DFT results

According to PBEsol at r2SCAN's lattice, a Ge atom occupying a Zr lattice site next to a Si atom occupying a Zr lattice site (GeZr–SiZr) in baddeleyite (ZrO₂) (q = +1, point group C1) has an average Si–O bond length over 4 bonds to the defect Si of 1.675 Å.